Simulation summary

r2SCAN + spin-orbit coupling predicts that the titanium manganese phosphide Ti3Mn4P4 (space group Immm, No. 71) has an orbital contribution to the Mn magnetic moment with spins oriented along the a axis of 0.013 μB and a mL(Mn) with spins along the c direction of 0.017 μB.
r2SCAN + spin-orbit coupling predicts that the Fe-Zn compound Fe4Zn (space group Fmmm, No. 69) has a mL(Zn) with spins along the c direction of -0.001 μB and an orbital contribution to the Zn magnetic moment with spins oriented along the a axis of -0.002 μB.
r2SCAN + spin-orbit coupling predicts that the Mn-Ni-Al compound Mn2NiAl (space group I-4m2, No. 119) has an orbital contribution to the Ni magnetic moment with spins oriented along the a axis of 0.016 μB.
r2SCAN + spin-orbit coupling predicts that the titanium iron arsenide TiFeAs (space group P-62m, No. 189) has a mL(Ti) with spins along the c direction of 0.000 μB, a mL(Fe) with spins along the c direction of 0.048 μB, an orbital contribution to the Ti magnetic moment with spins oriented along the a axis of 0.002 μB and an orbital contribution to the Fe magnetic moment with spins oriented along the a axis of 0.050 μB.